Calculated properties

Formula, Case, Functional, Remark, Electron affinity [eV]
BrCu, "two-dimensional structure, with the lattice vectors of CuI", GGA-PBE, -, 3.65
CaO4Sn3, two-dimensional structure, HSE06@PBE, doubtful, 1.70
Pb2SSe, two-dimensional structure, vdW-DF-cx, doubtful, 3.13
GeHgI4, two-dimensional structure, GGA-PBE, -, 5.05
HfZr2Se6, sheet, PBE+SOC, -, 5.07
BiSbTe3, "two-dimensional structure, isotropic in-plane strain of +0.8%", r2SCAN+rVV10, -, 4.32
W2MoS3Se3, "sheet, +2.4% uniaxial strain in its plane, at right angles to a shortest lattice vector", GGA-PBE, doubtful, 3.71
SnGaSbSe4, sheet, WC, doubtful, 4.68
MoS6W2, "two-dimensional structure, uniaxial strain ε_yy = +1.6%, y in-plane and ⊥ shortest lattice vector", GGA-PBE, -, 4.03
Se3TeW2, "two-dimensional structure, isotropic in-plane strain of +2%", GGA-PBE, doubtful, 4.05
Hf2S8SnTi, "two-dimensional structure, uniaxial strain ε_yy = +0.5%, y in-plane and ⊥ shortest lattice vector", GGA-PBE, -, 5.66
STeW, "two-dimensional structure, isotropic in-plane strain of +1%", r²SCAN, doubtful, 3.30